Simulation summary

## SrScSb in P4/nmm, Hf_Sc defect, substitution level 1/8
HSE06 results
density of states within about 0.4 eV of the Fermi energy: 0.573 states/eV per atom

## TiRh2Sn in I4/mmm, v_Rh (q = 0) defect, 32-atom host supercell
r2SCAN results
average outward breathing displacement of the defect's nearest neighbours: -0.025 Å
maximum atomic displacement in the host lattice: 0.126 Å

## LiAuS2 in C2/m
HSE06 results
b lattice parameter: 3.505 Å
cell length c: 6.611 Å
calculated density: 5.737 g/cc
mean nearest-neighbor separation: 2.397 Å
lattice parameter β (conventional cell): 118.8 °

## SrSi2 (strontium disilicide) in R-3m
PBEsol results
density of states within about 0.4 eV of the Fermi energy: 0.208 states/eV per atom